Computed values

monoclinic Ba4AgBi in C2/c, monoclinic; r2SCAN meta-GGA; volume 47.7 Å³ per atom
monoclinic C2H8BiGeNS4 in P2_1, monoclinic; r2SCAN+rVV10; hole mass (along b) 1.2 m_e; hole mass (along a) 2.3 m_e
BaEuMgAs2 in Cmc21; r2SCAN+rVV10; plasma frequency 0.43 eV; rms Fermi velocity 1.47 ×10⁵ m/s; resistivity times mean free path 511 ×10⁻¹⁶ Ω m²; lowest plasma frequency 0.27 eV; highest plasma frequency 0.60 eV; resistivity times mean free path along best axis 315 ×10⁻¹⁶ Ω m²
C16H13FN2O6 in P21; r2SCAN+rVV10 shifted to the HSE06 gap; refractive index at long wavelengths 1.72; electronic permittivity 2.97; refractive index at 589 nm 1.76; birefringence at long wavelengths 0.194; birefringence at 589 nm 0.220; Abbe number 25